DFT results

PdBrF [P3m1] by r2SCAN+rVV10 → E_f -0.9 eV per atom
lithium cyanide (LiCN) [I4mm, tetragonal] by r2SCAN meta-GGA → E_f -0.3 eV per atom [observed: LiCN (Pnma): formation enthalpy = -121 kJ/mol]
TiLaRbO4 [P4/nmm, tetragonal] by r2SCAN meta-GGA → E_f -3.2 eV per atom
CrAlBi2O6 [P2_1/c, monoclinic] by r2SCAN+U → E_f -2.1 eV per atom
UCu5 [F-43m] by DFT (PBE) → E_f 0.1 eV per atom
Mn4N3 [P4/mmm, tetragonal] by r2SCAN meta-GGA → E_f -0.6 eV per atom
alpha-zinc(II) chloride by r2SCAN+rVV10 → E_f -1.4 eV per atom [observed: formation enthalpy = -415.3 kJ/mol (α, 298 K)]
SnCo4Fe5 [R-3m, rhombohedral] by r2SCAN meta-GGA → E_f 0.0 eV per atom